Computed values

Q: What does RPA@r2SCAN give for trigonal TlInS in P3m1, No. 156?
A: The mixing energy relative to In$_{2}$S and Tl$_{2}$S in the P-3m1 structure is -15.40 meV per atom.